Computed values

At the r2SCAN meta-GGA level, an O atom (bonded to 1 In and 2 Ga at 1.86 to 2.12 Å) in low-density amorphous structure of InGaZnO₄ at 5.24 grams per cubic centimetre (defect-free, quenched sample 5) (remark: such values missed their lab check; a learned potential made the glass) shows a quadrupole coupling C_Q of ¹⁷O of 5.44 MHz and a field-gradient asymmetry η of 0.18. According to r2SCAN meta-GGA, an O atom (bonded to 2 In and 1 Ga; 2.87 Å from the defect) at interstitial H (charge -1; as a hydroxyl; nearest metals In at 2.6 Å, In at 2.6 Å, Zn at 2.7 Å, In at 2.8 Å and In at 2.8 Å) in amorphous 4:1:1 indium-gallium-zinc oxide (remark: such values missed their lab check; a learned potential made the glass; metals trap two of the electrons, and in HSE06 such forms are almost never as stable as charge +1) has a quadrupole coupling C_Q of ¹⁷O of 5.09 MHz and a field-gradient asymmetry η of 0.26. At the HSE06 on r²SCAN geometries level, an O atom (bonded to 3 In and 1 Zn; 2.78 Å from the defect) at an O vacancy (charge +2; the missing O was bonded to 2 In, 1 Ga and 1 Zn; nearest metals In at 2.1 Å, Zn at 2.4 Å, Ga at 2.4 Å, In at 2.7 Å and In at 3.5 Å) in amorphous 2:1:1 indium-gallium-zinc oxide (remark: such values missed their lab check; a learned potential made the glass; the structure isn't a minimum in HSE06; the sign means little, as η is near 1) shows a quadrupole coupling C_Q of ¹⁷O of 1.99 MHz. According to r²SCAN with semicore states, an O atom (bonded to 3 Ga at 1.80 to 1.90 Å) in amorphous Ga2O3 (defect-free, quenched sample 4) (remark: such values missed their lab check; a learned potential made the glass) has a quadrupole coupling C_Q of ¹⁷O of 4.89 MHz.